Calculated properties

formula & space group & case & functional & remark & result & lab value \\
\hline
θ-Al2O3 & C2/m & (100) surface, 22.9 Å film & LDA & - & CBM depth below vacuum 2.81 eV & Al2O3 (phase not stated): electron affinity 1.92 eV \\
SnBi$_{4}$Te$_{7}$ & P$\bar{3}$m1, trigonal & neutral antisite Te on the Bi sublattice (TeBi) (site 2 of 2), 36 atoms per supercell, pure elements as reference & rev-vdW-DF2 & - & formation energy 1.27 eV & - \\
CuZnSTe & R3m & (11-20) surface, 3.8 Å film & GGA-PBEsol & - & DOS near E$_{F}$ (about ±0.2 eV) 0.238 states/eV per atom & - \\
manganese thiophosphate (MnPS$_{3}$) & C2/m, monoclinic & - & r2SCAN+rVV10 & not the ground state & net magnetic moment μ 1.00 μ_B/atom & - \\
PtCu3 & P2/m & (100) surface, 12.6 Å film & MACE-MPA-0 (machine-learned potential) & - & surface energy per unit area 1.70 J/m2 & - \\
NiPt$_{7}$ & P4/mmm, tetragonal & two solute atoms far from each other & LDA (VWN) & - & DOS near E$_{F}$ (about ±0.4 eV) 1.582 states/eV per atom; spin polarization P close to the Fermi level -14.45 %; total spin moment m$_{s}$ of the cell 3.804 Bohr magnetons; largest on-site spin moment 0.737 Bohr magnetons & - \\
CaMg$_{3}$ & Fm$\bar{3}$m, cubic & Zn on the Mg site (ZnMg) (next to 8 Mg), 1 in every 24 substituted & GGA-PBEsol & - & DOS near E$_{F}$ (about ±0.4 eV) 0.520 states/eV per atom & - \\
Al6AsP2Sb3 & Cm & - & GGA-PBE & - & effective mass of electrons 0.15 m_0 & - \\
D019 Mg$_{3}$Sn & - & - & GGA-PBE & - & cell volume per atom 23.0 A^3/atom & - \\
L12 YAl3 & Pm-3m & Pb substituting for Al, 1 in 24 & GGA-PBE & - & substitution energy E$_{sub}$ 0.85 eV & - \\
ordered HgS$_{0.5}$Se$_{0.5}$ & P3m1, trigonal & (11$\bar{2}$0) face, 8.5 Å slab & HSE & - & CBM depth below vacuum 4.47 eV & - \\
Ge$_{2}$Si$_{5}$C & I$\bar{4}$, tetragonal & Mg on the Si site (MgSi) (next to 4 Si), 1 in every 20 substituted & r²SCAN & - & unit cell dimension a 5.210 Å; lattice parameter c 10.57 Å; ⟨d$_{NN}$⟩ (dopant site, 4-fold coordination) 2.520 Å; lattice volume change on a per-atom basis 1.797 % & - \\